Relaxed structures from a DFT study of Al on Si's site next to P on Si's site in SiC (F-43m)

They can include metastable forms and reference structures, such as a clean host or a free molecule. Learned potentials proposed many of the starting structures, and made any amorphous part.

A periodic cell (AlC128PSi126), relaxed in HSE06:
256
Lattice="-8.6976 8.6976 8.6976 8.6976 -8.6976 8.6976 8.6976 8.6976 -8.6976" pbc="T T T"
Si 8.695 6.527 -6.518
Si 6.523 8.701 -6.524
C 5.481 11.909 -5.482
C 7.609 5.437 -5.435
C 5.433 7.615 -5.434
Si 4.349 4.349 -4.35
Si 8.696 4.35 -4.347
Si 6.52 6.527 -4.348
Si 4.346 8.705 -4.346
C 7.609 3.261 -3.262
C 11.961 3.262 -3.261
C 5.434 5.437 -3.263
C 9.783 5.437 -3.261
C 3.26 7.612 -3.261
C 7.606 7.615 -3.262
C 5.423 9.8 -3.261
C 3.169 11.953 -3.17
Si 4.349 2.174 -2.176
Si 8.697 2.174 -2.174
Si 13.048 2.174 -2.172
Si 2.176 4.349 -2.177
Si 6.52 4.349 -2.176
Si 10.872 4.35 -2.172
Si 4.348 6.524 -2.175
Si 8.693 6.526 -2.175
Si 2.172 8.693 -2.172
Si 6.516 8.706 -2.176
Si 4.336 10.874 -2.156
P 2.171 13.028 -2.172
C 3.261 1.087 -1.088
C 7.608 1.087 -1.085
C 11.959 1.087 -1.088
C 1.091 3.262 -1.091
C 5.435 3.262 -1.087
C 9.783 3.261 -1.088
C 3.262 5.437 -1.087
C 7.605 5.436 -1.092
C 1.085 7.609 -1.086
C 5.435 7.611 -1.087
C 3.261 9.774 -1.076
C 1.109 11.999 -1.11
C 3.22 14.092 -1.126
Si -0.002 0.003 0.001
Si 4.348 0.003 0.001
Si 8.698 0.001 0.001
Si 2.174 2.176 -0.002
Si 6.521 2.174 0
Si 10.874 2.178 0.002
Si 0.002 4.347 -0.003
Si 4.35 4.349 0.001
Si 8.693 4.351 -0.006
Si 2.174 6.521 0.002
Si 6.523 6.524 -0.001
Si -0.001 8.696 0
Si 4.35 8.691 0.007
Si 2.188 10.867 0.004
Si 4.351 13.029 -0.002
Si -0.009 13.062 0.008
Si 2.159 15.22 -0.001
C 7.609 -1.087 1.088
C 11.959 -1.083 1.091
C 1.089 1.085 1.085
C 5.433 1.089 1.089
C 9.785 1.089 1.088
C 14.132 1.076 1.076
C -1.077 3.261 1.076
C 3.261 3.262 1.087
C 7.609 3.262 1.087
C 11.958 3.262 1.087
C 1.087 5.436 1.087
C 5.439 5.436 1.091
C 9.771 5.436 1.073
C -1.087 7.613 1.086
C 3.262 7.607 1.091
C 7.609 7.611 1.088
C 1.085 9.794 1.08
C 5.436 9.784 1.089
C -1.083 11.961 1.082
C 3.261 11.959 1.089
C 1.085 14.134 1.09
C -1.087 16.307 1.086
Si 8.698 -2.174 2.174
Si 13.045 -2.17 2.177
Si 2.172 -0.004 2.171
Si 6.521 0 2.173
Si 10.872 0.009 2.18
Si -0.002 2.173 2.173
Si 4.347 2.175 2.174
Si 8.697 2.175 2.172
Si 13.061 2.178 2.173
Si -2.176 4.335 2.175
Si 2.172 4.349 2.174
Si 6.527 4.347 2.177
Si 10.872 4.365 2.167
Si -0.004 6.521 2.176
Si 4.349 6.521 2.178
Si 8.7 6.523 2.172
Si -2.177 8.695 2.176
Si 2.175 8.698 2.173
Si 6.524 8.697 2.176
Si -0.001 10.874 2.176
Si 4.351 10.869 2.178
Si -2.176 13.049 2.175
Si 2.174 13.046 2.179
C 11.907 5.486 3.207
C 3.262 -3.263 3.262
C 11.96 -3.261 3.263
C 1.091 -1.091 3.262
C 5.433 -1.089 3.259
C 9.784 -1.086 3.262
C -1.077 1.076 3.263
C 3.261 1.084 3.258
C 7.608 1.087 3.261
C 11.958 1.102 3.274
C 1.087 3.261 3.261
C 5.435 3.263 3.262
C 9.784 3.263 3.259
C -1.088 5.437 3.261
C 3.261 5.436 3.262
C 7.621 5.436 3.272
C -3.262 7.61 3.261
C 1.087 7.614 3.258
C 5.438 7.609 3.264
C 9.772 7.612 3.272
C -1.086 9.787 3.259
C 3.262 9.785 3.262
C -3.26 11.959 3.259
C 1.087 11.96 3.262
Si 8.696 -4.349 4.347
Si 6.519 -2.177 4.348
Si 10.871 -2.174 4.349
Si 0.002 -0.001 4.348
Si 4.347 -0.001 4.348
Si 8.69 -0.007 4.347
Si -2.174 2.178 4.333
Si 2.171 2.174 4.347
Si 6.519 2.172 4.345
Si -0.005 4.35 4.348
Si 4.346 4.349 4.348
Si 8.699 4.332 4.346
Al -4.343 4.363 4.342
Si 2.172 6.524 4.348
Si -4.346 8.696 4.345
Si 0.004 8.703 4.35
Si -2.174 10.871 4.349
Si 4.349 -4.349 4.351
Si 2.175 -2.175 4.351
Si 10.853 2.176 4.361
Si -2.17 6.526 4.361
Si 6.524 6.521 4.35
Si 4.349 8.696 4.35
Si 2.176 10.874 4.351
C 7.61 -5.435 5.436
C 5.435 -3.262 5.436
C 9.784 -3.261 5.435
C 3.262 -1.087 5.436
C 7.606 -1.09 5.435
C 1.087 1.087 5.436
C 5.435 1.088 5.435
C 9.773 1.076 5.436
C -1.088 3.262 5.436
C 3.26 3.262 5.434
C 7.608 3.261 5.436
C 1.087 5.438 5.436
C 5.435 5.435 5.435
C -5.436 7.609 5.436
C -1.075 7.623 5.436
C 3.261 7.611 5.435
C 7.62 7.599 5.437
C -3.262 9.784 5.436
C 1.09 9.789 5.436
C 5.439 9.782 5.436
C -5.435 11.959 5.434
C 9.823 5.394 5.476
C -3.208 5.486 5.487
Si 8.699 -6.522 6.523
Si 6.522 -4.349 6.525
Si 4.349 -2.173 6.525
Si 8.695 -2.177 6.523
Si 2.173 0.002 6.522
Si 6.523 0.001 6.522
Si -0.003 2.178 6.52
Si 4.346 2.176 6.521
Si 8.693 2.17 6.509
Si 2.172 4.35 6.523
Si 6.517 4.349 6.523
Si -2.168 4.366 6.523
Si -4.33 6.524 6.504
Si 0.001 6.526 6.525
Si 4.346 6.522 6.522
Si 8.698 6.522 6.538
Si -6.52 8.699 6.519
Si -2.175 8.695 6.523
Si 2.175 8.7 6.524
Si 6.526 8.694 6.525
C 5.436 -5.436 7.61
C 3.261 -3.26 7.61
C 7.61 -3.261 7.61
C 1.084 -1.085 7.607
C 5.439 -1.083 7.61
C -1.089 1.089 7.61
C 3.261 1.092 7.606
C 7.617 1.096 7.612
C -3.26 3.263 7.61
C 1.087 3.261 7.612
C 5.435 3.263 7.61
C -1.074 5.436 7.623
C 3.261 5.437 7.611
C 7.607 5.436 7.611
C -7.61 7.61 7.61
C -3.273 7.612 7.622
C 1.09 7.613 7.613
C 5.435 7.607 7.606
Si 6.524 -6.524 8.698
Si 4.349 -4.348 8.702
Si 2.172 -2.171 8.696
Si 6.521 -2.176 8.701
Si -0.002 0.001 8.697
Si 4.347 0.005 8.693
Si -2.173 2.174 8.697
Si 2.173 2.174 8.698
Si 6.521 2.176 8.698
Si 4.346 4.35 8.699
Si 0.005 4.351 8.702
Si -2.173 6.524 8.695
Si 2.174 6.526 8.701
Si 6.518 6.527 8.7
Si 4.349 8.696 8.695
C 5.436 -3.261 9.785
C 3.261 -1.074 9.772
C 1.085 1.086 9.787
C 5.437 1.089 9.783
C -1.087 3.262 9.786
C 3.261 3.261 9.785
C -3.273 5.436 9.774
C 1.091 5.437 9.79
C 5.434 5.437 9.786
C -5.437 7.599 9.774
Si 4.336 -2.172 10.867
Si 2.174 -0.003 10.872
Si -0.001 2.174 10.873
Si 4.348 2.173 10.871
Si -2.178 4.347 10.868
Si 2.176 4.349 10.874
Si -4.351 6.521 10.87
C -1.09 1.089 11.962
C 3.261 1.086 11.959
C -3.263 3.263 11.959
C 1.087 3.262 11.96
C -1.091 5.436 11.956
Si 2.192 -2.174 13.027
Si -0.002 0.003 13.047
Si -2.175 2.175 13.047
Si 2.175 2.174 13.045
C 1.087 1.087 14.134
C -1.086 1.085 16.305

A periodic cell (AlC128PSi126), relaxed in DD-r2SCAN (15.3% exact exchange):
256
Lattice="-8.6887 8.6887 8.6887 8.6887 -8.6887 8.6887 8.6887 8.6887 -8.6887" pbc="T T T"
Si 8.686 6.52 -6.511
Si 6.516 8.692 -6.516
C 5.475 11.897 -5.475
C 7.601 5.431 -5.429
C 5.428 7.607 -5.428
Si 4.345 4.345 -4.345
Si 8.687 4.345 -4.342
Si 6.513 6.52 -4.343
Si 4.341 8.696 -4.341
C 7.601 3.258 -3.258
C 11.948 3.259 -3.257
C 5.429 5.431 -3.259
C 9.773 5.431 -3.257
C 3.257 7.603 -3.257
C 7.598 7.607 -3.258
C 5.418 9.789 -3.257
C 3.167 11.94 -3.167
Si 4.345 2.172 -2.173
Si 8.688 2.172 -2.171
Si 13.034 2.171 -2.169
Si 2.174 4.344 -2.174
Si 6.514 4.345 -2.174
Si 10.861 4.345 -2.17
Si 4.343 6.517 -2.172
Si 8.684 6.519 -2.172
Si 2.169 8.683 -2.17
Si 6.51 8.697 -2.173
Si 4.332 10.862 -2.154
P 2.17 13.013 -2.17
C 3.257 1.086 -1.087
C 7.6 1.085 -1.084
C 11.947 1.086 -1.086
C 1.089 3.259 -1.09
C 5.429 3.258 -1.086
C 9.773 3.258 -1.087
C 3.259 5.431 -1.085
C 7.597 5.431 -1.09
C 1.084 7.6 -1.084
C 5.429 7.603 -1.086
C 3.257 9.763 -1.074
C 1.107 11.985 -1.107
C 3.218 14.078 -1.124
Si -0.002 0.003 0.002
Si 4.343 0.003 0.001
Si 8.689 0.001 0.001
Si 2.172 2.173 -0.002
Si 6.515 2.172 0.001
Si 10.863 2.175 0.003
Si 0.002 4.342 -0.002
Si 4.345 4.344 0.001
Si 8.684 4.346 -0.006
Si 2.171 6.514 0.002
Si 6.517 6.517 -0.001
Si -0.001 8.686 0
Si 4.345 8.681 0.007
Si 2.186 10.855 0.005
Si -0.009 13.049 0.009
Si 4.347 13.015 -0.001
Si 2.157 15.204 -0.001
C 7.601 -1.086 1.087
C 11.947 -1.082 1.09
C 1.088 1.084 1.084
C 5.427 1.087 1.088
C 9.775 1.087 1.087
C 14.117 1.075 1.076
C -1.076 3.257 1.076
C 3.258 3.259 1.086
C 7.601 3.258 1.086
C 11.946 3.259 1.086
C 1.086 5.43 1.086
C 5.433 5.43 1.09
C 9.761 5.431 1.073
C -1.086 7.604 1.085
C 3.258 7.599 1.09
C 7.601 7.603 1.087
C 1.084 9.783 1.079
C 5.431 9.774 1.088
C -1.082 11.948 1.081
C 3.257 11.946 1.088
C 1.084 14.119 1.089
C -1.086 16.29 1.086
Si 8.689 -2.172 2.172
Si 13.031 -2.168 2.175
Si 2.17 -0.004 2.169
Si 6.514 -0.001 2.171
Si 10.861 0.008 2.178
Si -0.001 2.171 2.171
Si 4.342 2.173 2.172
Si 8.688 2.172 2.17
Si 13.048 2.176 2.172
Si -2.174 4.33 2.173
Si 2.169 4.344 2.173
Si 6.52 4.342 2.175
Si 10.861 4.361 2.165
Si -0.004 6.514 2.174
Si 4.344 6.514 2.176
Si 8.691 6.516 2.17
Si -2.174 8.686 2.174
Si 2.173 8.689 2.172
Si 6.517 8.688 2.174
Si -0.001 10.862 2.174
Si 4.347 10.857 2.176
Si -2.173 13.035 2.173
Si 2.172 13.032 2.178
C 11.896 5.479 3.205
C 3.258 -3.26 3.259
C 11.947 -3.258 3.26
C 1.089 -1.09 3.259
C 5.427 -1.088 3.256
C 9.774 -1.085 3.259
C -1.076 1.075 3.26
C 3.257 1.083 3.255
C 7.601 1.085 3.258
C 11.945 1.1 3.271
C 1.085 3.258 3.258
C 5.43 3.259 3.259
C 9.774 3.259 3.257
C -1.087 5.431 3.258
C 3.257 5.43 3.259
C 7.613 5.43 3.269
C -3.258 7.602 3.258
C 1.086 7.606 3.255
C 5.433 7.6 3.261
C 9.763 7.604 3.269
C -1.085 9.777 3.256
C 3.258 9.775 3.259
C -3.257 11.946 3.257
C 1.086 11.948 3.259
Si 4.344 -4.345 4.347
Si 8.687 -4.345 4.343
Si 2.173 -2.173 4.347
Si 6.513 -2.175 4.344
Si 10.86 -2.172 4.345
Si 0.002 -0.001 4.344
Si 4.342 -0.002 4.344
Si 8.681 -0.007 4.343
Si -2.172 2.176 4.329
Si 2.169 2.171 4.343
Si 6.512 2.169 4.341
Si -0.005 4.345 4.344
Si 4.341 4.344 4.344
Si 8.69 4.326 4.341
Al -4.338 4.358 4.338
Si 2.17 6.517 4.344
Si 6.518 6.513 4.346
Si -4.341 8.687 4.341
Si 0.004 8.693 4.346
Si 4.345 8.687 4.346
Si -2.172 10.86 4.344
Si 2.174 10.862 4.347
Si 10.842 2.173 4.356
Si -2.168 6.518 4.357
C 7.602 -5.43 5.431
C 5.429 -3.259 5.431
C 9.774 -3.258 5.429
C 3.258 -1.086 5.431
C 7.598 -1.089 5.43
C 1.086 1.086 5.43
C 5.429 1.086 5.43
C 9.763 1.075 5.431
C -1.087 3.259 5.431
C 3.257 3.259 5.429
C 7.6 3.257 5.431
C 1.086 5.432 5.43
C 5.429 5.429 5.43
C -5.43 7.601 5.43
C -1.074 7.615 5.431
C 3.257 7.602 5.43
C 7.612 7.591 5.432
C -3.258 9.774 5.431
C 1.089 9.779 5.431
C 5.433 9.771 5.431
C -5.429 11.947 5.429
C 9.812 5.389 5.47
C -3.205 5.479 5.481
Si 8.69 -6.516 6.516
Si 6.516 -4.345 6.519
Si 4.344 -2.171 6.519
Si 8.686 -2.175 6.517
Si 2.17 0.002 6.516
Si 6.516 0 6.515
Si -0.003 2.175 6.514
Si 4.341 2.173 6.514
Si 8.683 2.166 6.503
Si 2.169 4.345 6.516
Si 6.511 4.344 6.517
Si -2.166 4.361 6.516
Si -4.325 6.517 6.497
Si 0.001 6.519 6.519
Si 4.342 6.515 6.516
Si 8.689 6.515 6.531
Si -6.513 8.689 6.513
Si -2.172 8.686 6.517
Si 2.172 8.691 6.518
Si 6.519 8.685 6.518
C 5.431 -5.431 7.603
C 3.258 -3.257 7.603
C 7.602 -3.258 7.603
C 1.083 -1.084 7.6
C 5.433 -1.083 7.603
C -1.088 1.087 7.602
C 3.258 1.09 7.599
C 7.609 1.094 7.604
C -3.257 3.259 7.603
C 1.086 3.258 7.604
C 5.429 3.259 7.603
C -1.073 5.431 7.616
C 3.257 5.431 7.604
C 7.599 5.43 7.604
C -7.602 7.602 7.602
C -3.269 7.604 7.614
C 1.089 7.605 7.605
C 5.429 7.599 7.599
Si 6.517 -6.518 8.69
Si 4.345 -4.344 8.693
Si 2.17 -2.169 8.687
Si 6.514 -2.175 8.692
Si -0.002 0.001 8.688
Si 4.342 0.005 8.685
Si -2.17 2.172 8.689
Si 2.171 2.172 8.689
Si 6.514 2.173 8.689
Si 0.005 4.346 8.693
Si 4.341 4.345 8.69
Si -2.17 6.516 8.686
Si 2.172 6.519 8.693
Si 6.511 6.52 8.691
Si 4.345 8.687 8.686
C 5.43 -3.258 9.775
C 3.258 -1.074 9.762
C 1.083 1.085 9.777
C 5.432 1.088 9.773
C -1.086 3.258 9.776
C 3.258 3.258 9.776
C -3.269 5.43 9.764
C 1.09 5.431 9.78
C 5.429 5.431 9.776
C -5.432 7.591 9.765
Si 4.331 -2.171 10.857
Si 2.172 -0.003 10.861
Si -0.001 2.172 10.862
Si 4.344 2.171 10.86
Si -2.175 4.342 10.857
Si 2.173 4.345 10.863
Si -4.347 6.513 10.859
C -1.089 1.087 11.95
C 3.258 1.085 11.947
C -3.259 3.259 11.947
C 1.086 3.258 11.948
C -1.09 5.43 11.944
Si 2.191 -2.172 13.013
Si -0.001 0.003 13.034
Si -2.172 2.173 13.035
Si 2.173 2.172 13.032
C 1.086 1.086 14.119
C -1.084 1.084 16.289

A periodic cell (AlC128PSi126), relaxed in r2SCAN:
256
Lattice="-8.7134 8.7134 8.7134 8.7134 -8.7134 8.7134 8.7134 8.7134 -8.7134" pbc="T T T"
Si 8.71 6.538 -6.53
Si 6.535 8.717 -6.535
C 5.49 11.931 -5.49
C 7.623 5.447 -5.445
C 5.443 7.629 -5.444
Si 4.357 4.357 -4.358
Si 8.712 4.358 -4.354
Si 6.532 6.539 -4.355
Si 4.353 8.721 -4.354
C 7.623 3.267 -3.267
C 11.982 3.268 -3.267
C 5.444 5.447 -3.268
C 9.801 5.447 -3.267
C 3.266 7.625 -3.266
C 7.619 7.629 -3.268
C 5.433 9.817 -3.266
C 3.177 11.974 -3.178
Si 4.357 2.178 -2.179
Si 8.713 2.178 -2.177
Si 13.072 2.178 -2.175
Si 2.18 4.356 -2.18
Si 6.532 4.357 -2.18
Si 10.891 4.358 -2.176
Si 4.356 6.536 -2.178
Si 8.709 6.538 -2.179
Si 2.175 8.708 -2.176
Si 6.528 8.722 -2.179
Si 4.344 10.893 -2.16
P 2.176 13.05 -2.177
C 3.267 1.089 -1.09
C 7.622 1.088 -1.087
C 11.981 1.089 -1.089
C 1.093 3.268 -1.093
C 5.445 3.267 -1.089
C 9.801 3.267 -1.09
C 3.268 5.446 -1.088
C 7.619 5.446 -1.094
C 1.087 7.622 -1.087
C 5.445 7.625 -1.089
C 3.266 9.791 -1.077
C 1.109 12.018 -1.11
C 3.229 14.119 -1.126
Si -0.002 0.003 0.002
Si 4.356 0.003 0.001
Si 8.714 0.001 0.001
Si 2.178 2.179 -0.002
Si 6.533 2.178 0.001
Si 10.894 2.182 0.003
Si 0.002 4.355 -0.002
Si 4.357 4.356 0.001
Si 8.709 4.359 -0.005
Si 2.177 6.532 0.002
Si 6.535 6.535 -0.001
Si -0.001 8.711 0
Si 4.358 8.706 0.007
Si 2.192 10.886 0.005
Si -0.009 13.086 0.009
Si 4.36 13.052 -0.001
Si 2.163 15.247 -0.001
C 7.623 -1.089 1.09
C 11.981 -1.085 1.094
C 1.091 1.087 1.087
C 5.443 1.09 1.091
C 9.803 1.091 1.09
C 14.158 1.078 1.079
C -1.079 3.267 1.079
C 3.267 3.268 1.089
C 7.623 3.267 1.089
C 11.98 3.268 1.09
C 1.089 5.446 1.089
C 5.449 5.446 1.093
C 9.789 5.446 1.076
C -1.089 7.626 1.089
C 3.268 7.621 1.093
C 7.623 7.624 1.09
C 1.087 9.811 1.083
C 5.446 9.802 1.091
C -1.085 11.982 1.085
C 3.267 11.98 1.092
C 1.087 14.159 1.092
C -1.089 16.336 1.089
Si 8.714 -2.178 2.178
Si 13.069 -2.174 2.182
Si 2.176 -0.004 2.175
Si 6.533 -0.001 2.177
Si 10.892 0.008 2.185
Si -0.001 2.177 2.177
Si 4.355 2.179 2.178
Si 8.713 2.178 2.176
Si 13.085 2.183 2.178
Si -2.18 4.342 2.18
Si 2.176 4.356 2.179
Si 6.538 4.355 2.181
Si 10.892 4.374 2.172
Si -0.004 6.533 2.18
Si 4.357 6.532 2.182
Si 8.716 6.535 2.176
Si -2.18 8.71 2.18
Si 2.179 8.713 2.178
Si 6.536 8.713 2.18
Si -0.001 10.893 2.181
Si 4.36 10.888 2.183
Si -2.18 13.073 2.179
Si 2.178 13.07 2.184
C 3.268 -3.269 3.268
C 11.982 -3.267 3.269
C 1.092 -1.093 3.268
C 5.443 -1.091 3.265
C 9.802 -1.089 3.268
C -1.079 1.078 3.269
C 3.267 1.086 3.264
C 7.622 1.088 3.267
C 11.98 1.104 3.28
C 1.089 3.267 3.267
C 5.445 3.268 3.268
C 9.802 3.268 3.266
C -1.09 5.446 3.267
C 3.266 5.445 3.268
C 7.634 5.445 3.278
C -3.267 7.623 3.267
C 1.089 7.628 3.265
C 5.448 7.622 3.27
C 9.791 7.626 3.278
C -1.088 9.804 3.266
C 3.268 9.802 3.268
C -3.266 11.981 3.266
C 1.089 11.982 3.268
Si -2.179 2.183 4.341
Si 4.357 -4.357 4.359
Si 8.712 -4.357 4.356
Si 2.179 -2.18 4.359
Si 6.531 -2.181 4.356
Si 10.891 -2.178 4.357
Si 0.002 -0.001 4.356
Si 4.354 -0.002 4.356
Si 8.706 -0.007 4.355
Si 2.175 2.178 4.355
Si 6.53 2.175 4.353
Si 10.873 2.179 4.369
Si 8.714 4.339 4.353
Al -4.351 4.371 4.35
Si -0.005 4.357 4.356
Si 4.354 4.356 4.356
Si -2.174 6.537 4.37
Si 2.176 6.536 4.356
Si 6.536 6.532 4.359
Si -4.353 8.711 4.353
Si 0.004 8.718 4.358
Si 4.357 8.711 4.359
Si -2.178 10.891 4.357
Si 2.18 10.893 4.36
C 7.624 -5.446 5.446
C 5.445 -3.268 5.447
C 9.801 -3.267 5.445
C 3.267 -1.089 5.446
C 7.62 -1.093 5.445
C 1.089 1.089 5.446
C 5.445 1.089 5.445
C 9.79 1.078 5.447
C -1.09 3.268 5.446
C 3.266 3.268 5.444
C 7.621 3.266 5.446
C 1.089 5.447 5.446
C 5.445 5.444 5.446
C -5.446 7.623 5.445
C -1.077 7.637 5.446
C 3.267 7.624 5.446
C 7.634 7.613 5.447
C -3.268 9.802 5.446
C 1.093 9.807 5.446
C 5.449 9.799 5.446
C -5.444 11.981 5.444
C 9.839 5.405 5.484
C -3.214 5.495 5.496
Si 8.715 -6.534 6.535
Si 6.534 -4.357 6.537
Si 4.357 -2.178 6.537
Si 8.711 -2.181 6.536
Si 2.177 0.002 6.534
Si 6.535 0 6.534
Si -0.003 2.182 6.532
Si 4.353 2.18 6.533
Si 8.708 2.172 6.521
Si -2.172 4.374 6.534
Si 2.176 4.358 6.535
Si 6.529 4.356 6.535
Si -4.337 6.536 6.515
Si 0.002 6.538 6.537
Si 4.354 6.534 6.534
Si -6.532 8.714 6.531
Si -2.178 8.711 6.535
Si 2.179 8.715 6.536
Si 6.538 8.709 6.537
Si 8.714 6.534 6.55
C 5.446 -5.446 7.625
C 3.267 -3.266 7.624
C 7.624 -3.268 7.624
C 1.086 -1.087 7.621
C 5.448 -1.086 7.624
C -1.091 1.091 7.624
C 3.267 1.093 7.621
C 7.63 1.097 7.626
C -3.266 3.268 7.624
C 1.089 3.267 7.626
C 5.445 3.268 7.624
C -1.076 5.446 7.637
C 3.266 5.447 7.626
C 7.621 5.446 7.626
C -7.624 7.624 7.624
C -3.278 7.626 7.636
C 1.092 7.627 7.627
C 5.445 7.62 7.621
Si 6.536 -6.536 8.714
Si 4.357 -4.356 8.718
Si 2.176 -2.175 8.712
Si 6.533 -2.181 8.717
Si -0.002 0.001 8.712
Si 4.355 0.005 8.709
Si -2.177 2.178 8.713
Si 2.177 2.178 8.713
Si 6.532 2.18 8.714
Si 0.005 4.359 8.718
Si 4.354 4.358 8.715
Si -2.176 6.535 8.711
Si 2.178 6.538 8.717
Si 6.529 6.538 8.716
Si 4.357 8.712 8.711
C 5.446 -3.267 9.803
C 3.267 -1.077 9.79
C 1.087 1.088 9.804
C 5.447 1.091 9.801
C -1.089 3.267 9.804
C 3.267 3.267 9.804
C -3.278 5.445 9.792
C 1.093 5.446 9.808
C 5.444 5.447 9.804
C -5.447 7.613 9.792
Si 4.343 -2.177 10.888
Si 2.178 -0.003 10.891
Si -0.001 2.178 10.893
Si 4.356 2.177 10.891
Si -2.181 4.355 10.888
Si 2.18 4.357 10.894
Si -4.359 6.532 10.89
C 3.217 -3.219 11.927
C -1.092 1.09 11.984
C 3.267 1.088 11.981
C -3.269 3.268 11.981
C 1.089 3.267 11.982
C -1.093 5.446 11.978
Si 2.198 -2.178 13.05
Si -0.001 0.003 13.071
Si -2.179 2.179 13.072
Si 2.179 2.178 13.069
C 1.089 1.089 14.16
C -1.088 1.087 16.335
